Calculated properties

## GaLiCs2H5F in Cm
LDA results
remark: doubtful: the cell and its end members may not have kept one structure
Cs2LiGaF6–Cs2LiGaH6 mixing energy (P-3m1 endmembers as reference): -17.67 meV atom⁻¹